Relaxed structures from a DFT study of SiH3(NMe2) adsorbed on Ge(111), with one Cl on each top Ge atom

They can include metastable forms and reference structures, such as a clean host or a free molecule. Learned potentials proposed many of the starting structures, and made any amorphous part.

A slab (C2Cl9Ge54H18NSi), relaxed in r2SCAN+rVV10 with the first 27 atoms held:
85
Lattice="11.9997 0 0 -5.9999 10.3921 0 0 0 32" pbc="T T F"
H 0 0 5
H 4 0 5
H 8 0 5
H -2 3.464 5
H 2 3.464 5
H 6 3.464 5
H -4 6.928 5
H 0 6.928 5
H 4 6.928 5
Ge 0 0 6.541
Ge 4 0 6.541
Ge 8 0 6.541
Ge -2 3.464 6.541
Ge 2 3.464 6.541
Ge 6 3.464 6.541
Ge -4 6.928 6.541
Ge 0 6.928 6.541
Ge 4 6.928 6.541
Ge 0 2.309 7.357
Ge 4 2.309 7.357
Ge 8 2.309 7.357
Ge -2 5.773 7.357
Ge 2 5.773 7.357
Ge 6 5.773 7.357
Ge -4 9.237 7.357
Ge 0 9.237 7.357
Ge 4 9.237 7.357
Ge 0.003 2.308 9.794
Ge 4.003 2.307 9.794
Ge 8.003 2.307 9.793
Ge -1.997 5.772 9.793
Ge 2.003 5.772 9.794
Ge 6.003 5.772 9.793
Ge -3.997 9.236 9.793
Ge 0.003 9.237 9.793
Ge 4.002 9.236 9.793
Ge 2.004 1.152 10.615
Ge 6.005 1.153 10.616
Ge 10.004 1.151 10.616
Ge 0.004 4.616 10.615
Ge 4.005 4.616 10.614
Ge 8.005 4.614 10.611
Ge -1.994 8.081 10.611
Ge 2.003 8.08 10.616
Ge 6.003 8.081 10.61
Ge 2.006 1.15 13.064
Ge 6.005 1.152 13.067
Ge 10.007 1.15 13.066
Ge 0.006 4.617 13.064
Ge 4.006 4.616 13.064
Ge 8.007 4.622 13.057
Ge -1.999 8.078 13.056
Ge 2.004 8.078 13.066
Ge 6.011 8.077 13.056
Ge -1.995 3.461 13.835
Ge 2.007 3.459 13.84
Ge 6.012 3.464 13.837
Ge -3.992 6.925 13.845
Ge 0.001 6.926 13.841
Ge 4.01 6.926 13.836
Ge -5.992 10.383 13.84
Ge -1.993 10.384 13.84
Ge 2.007 10.388 13.841
Cl -1.994 3.464 15.994
Cl 2.012 3.457 15.996
Cl 6.023 3.471 15.998
Cl -3.988 6.927 16.004
Cl -0.009 6.927 15.998
Cl 4.022 6.923 15.995
Cl -5.978 10.368 15.997
Cl -1.996 10.371 15.996
Cl 2.011 10.386 15.998
H 8.153 4.726 18.226
H 6.051 5.907 18.234
H -1.939 8.074 18.647
H -4.075 9.277 18.651
H -2.38 5.532 18.796
H 5.978 7.575 18.813
N 7.879 6.696 18.883
C 8.551 5.415 18.981
C 6.436 6.601 18.99
Si -3.295 8.163 19.242
H 8.419 4.946 19.967
H 6.112 6.239 19.976
H -3.135 8.443 20.701

A slab (C2Cl9Ge54H18NSi), relaxed in r2SCAN+rVV10 with the first 27 atoms held:
85
Lattice="11.9997 0 0 -5.9999 10.3921 0 0 0 32" pbc="T T F"
H 0 0 5
H 4 0 5
H 8 0 5
H -2 3.464 5
H 2 3.464 5
H 6 3.464 5
H -4 6.928 5
H 0 6.928 5
H 4 6.928 5
Ge 0 0 6.541
Ge 4 0 6.541
Ge 8 0 6.541
Ge -2 3.464 6.541
Ge 2 3.464 6.541
Ge 6 3.464 6.541
Ge -4 6.928 6.541
Ge 0 6.928 6.541
Ge 4 6.928 6.541
Ge 0 2.309 7.357
Ge 4 2.309 7.357
Ge 8 2.309 7.357
Ge -2 5.773 7.357
Ge 2 5.773 7.357
Ge 6 5.773 7.357
Ge -4 9.237 7.357
Ge 0 9.237 7.357
Ge 4 9.237 7.357
Ge 0.003 2.307 9.794
Ge 4.003 2.307 9.794
Ge 8.002 2.305 9.793
Ge -1.998 5.771 9.793
Ge 2.003 5.771 9.794
Ge 6.003 5.771 9.793
Ge -3.997 9.235 9.793
Ge 0.004 9.235 9.793
Ge 4.003 9.236 9.793
Ge 2.005 1.151 10.615
Ge 6.004 1.15 10.615
Ge 10.004 1.151 10.617
Ge 0.004 4.615 10.614
Ge 4.004 4.616 10.614
Ge 8.004 4.613 10.611
Ge -1.994 8.08 10.611
Ge 2.005 8.08 10.616
Ge 6.003 8.08 10.611
Ge 2.006 1.149 13.065
Ge 6.004 1.149 13.065
Ge 10.007 1.151 13.067
Ge 0.005 4.615 13.064
Ge 4.005 4.615 13.064
Ge 8.004 4.621 13.056
Ge -2 8.076 13.056
Ge 2.008 8.077 13.066
Ge 6.011 8.076 13.057
Ge -1.998 3.462 13.837
Ge 2.007 3.458 13.84
Ge 6.009 3.459 13.835
Ge -3.993 6.923 13.846
Ge 0.004 6.925 13.835
Ge 4.013 6.924 13.841
Ge -5.992 10.382 13.841
Ge -1.994 10.381 13.841
Ge 2.008 10.387 13.841
Cl -1.998 3.469 15.998
Cl 2.01 3.456 15.997
Cl 6.014 3.46 15.993
Cl -3.986 6.915 16.005
Cl 0.003 6.922 15.994
Cl 4.032 6.924 15.998
Cl -5.98 10.366 15.997
Cl -2 10.366 15.998
Cl 2.012 10.384 15.998
H 7.906 4.68 18.206
H -2.001 5.879 18.216
H 5.975 8.011 18.657
H -3.897 9.228 18.677
H 6.436 5.467 18.793
H -1.94 7.542 18.813
N -3.833 6.645 18.882
C 7.507 5.357 18.971
C -2.389 6.561 18.982
Si -4.67 8.102 19.256
H 7.65 4.88 19.951
H -2.057 6.192 19.962
H 7.165 8.366 20.717

A slab (C2Cl9Ge54H18NSi), relaxed in r2SCAN+rVV10 with the first 27 atoms held:
85
Lattice="11.9997 0 0 -5.9999 10.3921 0 0 0 32" pbc="T T F"
H 0 0 5
H 4 0 5
H 8 0 5
H -2 3.464 5
H 2 3.464 5
H 6 3.464 5
H -4 6.928 5
H 0 6.928 5
H 4 6.928 5
Ge 0 0 6.541
Ge 4 0 6.541
Ge 8 0 6.541
Ge -2 3.464 6.541
Ge 2 3.464 6.541
Ge 6 3.464 6.541
Ge -4 6.928 6.541
Ge 0 6.928 6.541
Ge 4 6.928 6.541
Ge 0 2.309 7.357
Ge 4 2.309 7.357
Ge 8 2.309 7.357
Ge -2 5.773 7.357
Ge 2 5.773 7.357
Ge 6 5.773 7.357
Ge -4 9.237 7.357
Ge 0 9.237 7.357
Ge 4 9.237 7.357
Ge 0.003 2.307 9.794
Ge 4.003 2.305 9.793
Ge 8.002 2.307 9.794
Ge -1.997 5.771 9.794
Ge 2.003 5.77 9.793
Ge 6.003 5.771 9.793
Ge -3.997 9.236 9.793
Ge 0.002 9.235 9.793
Ge 4.003 9.234 9.793
Ge 2.005 1.151 10.616
Ge 6.005 1.15 10.616
Ge 10.004 1.151 10.615
Ge 0.005 4.615 10.615
Ge 4.005 4.613 10.61
Ge 8.004 4.615 10.615
Ge -1.996 8.079 10.616
Ge 2.003 8.079 10.611
Ge 6.006 8.08 10.611
Ge 6.007 1.15 13.067
Ge 10.006 1.149 13.064
Ge 2.006 1.152 13.066
Ge 0.006 4.613 13.064
Ge 4.006 4.618 13.055
Ge 8.004 4.615 13.064
Ge -1.996 8.077 13.066
Ge 2.011 8.073 13.057
Ge 6.001 8.075 13.056
Ge -1.994 3.459 13.84
Ge 2.011 3.462 13.84
Ge 6.004 3.46 13.839
Ge -3.998 6.924 13.841
Ge 0.01 6.924 13.836
Ge 4.008 6.92 13.845
Ge -5.992 10.383 13.836
Ge -1.992 10.386 13.841
Ge 2.009 10.38 13.838
Cl -1.99 3.455 15.997
Cl 2.026 3.47 15.998
Cl 6.003 3.467 15.995
Cl 0.02 6.92 15.995
Cl 4.016 6.905 16.004
Cl 7.991 6.918 15.998
Cl -1.988 10.384 15.998
Cl 2.02 10.364 15.999
Cl 6.007 10.373 15.995
H 2.048 7.858 18.24
H 4.132 9.071 18.26
H 3.972 4.51 18.624
H 6.09 5.745 18.647
H 2 6.178 18.788
H 5.608 8.281 18.827
N 3.886 7.088 18.886
C 2.441 7.157 18.986
C 4.536 8.378 19.007
Si 4.732 5.63 19.233
H 2.105 7.495 19.976
H 4.39 8.829 19.999
H 4.888 5.335 20.689
